{"compound": "AlBN2", "space_group": "Amm2", "method": "r2SCAN+rVV10", "computed bandgap [eV]": 3.1}
{"compound": "ZrWGa6", "space_group": "C2/m", "method": "optB88-vdW", "computed bandgap [eV]": 0.0}
{"compound": "NbW3TiN5", "space_group": "P3m1", "system": "with the lattice vectors of NbW3CrN5", "method": "PW91", "density of states N(E) averaged over approximately EF ± 0.2 eV [states/eV per atom]": 0.466}
{"compound": "HfMoPt8", "space_group": "P-1", "method": "PET-MAD-S 1.6 (machine-learned potential)", "isotropic shear modulus μ (Hill approximation) [GPa]": 88.12, "Young's modulus (Voigt–Reuss–Hill average) [GPa]": 232.2}